First-principles data

According to LDA, Ba2AlNbO6 in P4/mmm has an effective mass of electrons of 0.40 mₑ. At the optB88-vdW level, a nanosheet of MoWSe4 shows an effective mass of electrons of 0.47 mₑ. According to PBE, Pb2Cs2Br3I3 in Pmmm has an effective mass of electrons of 0.15 mₑ. At the LAK level, BiAuO2 in P3m1 shows an effective mass of electrons of 0.70 mₑ. At the mBJ level, TiHfO4 in P-4m2 (using the HfZrO4 cell parameters) (remark: doubtful) shows an effective mass of electrons of 1.71 mₑ. According to PBE, NbBiCs4Cl12 in P-3m1 (remark: doubtful) has an effective mass of electrons of 4.48 mₑ. According to r²SCAN, pyrochlore TaAgO3 in Fd-3m ((110) plane strained biaxially by +2.4%) has an effective mass of electrons of 0.44 mₑ. According to GLLB-SC, a sheet of PbO (+0.5% biaxial strain in its plane) has an effective mass of electrons of 0.42 mₑ. At the PBEsol level, AlGaIn2O6 in Cm (ε_[010] = -2%, uniaxial) shows an effective mass of electrons of 0.22 mₑ. At the PBE level, SnSi5C6 in P3m1 shows an effective mass of electrons of 0.41 mₑ. At the PBE+D3(BJ) level, Bi4S3Te3 in R3m ((0001) plane strained biaxially by +1%) (remark: doubtful: the gap is so narrow that the bands may be inverted) shows an effective mass of electrons of 0.29 mₑ. According to WC, Al6GaPAs6 in Imm2 (remark: doubtful) has an effective mass of electrons of 0.35 mₑ. At the GFN1-xTB (tight binding) level, Mo4SSe7 in Cm (ε_[010] = +0.8%, uniaxial) (remark: doubtful: it relaxed to a cell whose proportions differ from the given one's by over 8%) shows an effective mass of electrons of 1.01 mₑ. According to PBE, Mg2CaBa3B3O9F3 in R3 has an effective mass of electrons of 0.51 mₑ. At the LDA level, CuLu3S3Te2 in P-62m ((10-10) plane strained biaxially by +3%) shows an effective mass of electrons of 0.56 mₑ. At the PBEsol level, Zr4GeO10 in R-3m shows an effective mass of electrons of 3.30 mₑ.